First-principles data

At the DFT-PBE level, TaTiSr$_{2}$O$_{6}$ (P4/mmm) (strained +2.25% in shear between [110] and [001]) shows a mean distance to the nearest neighbour of 2.145 Å, a shortest distance from Ta to its first shell of neighbours of 2.002 Å and a longest distance from Ta to its first shell of neighbours of 2.005 Å.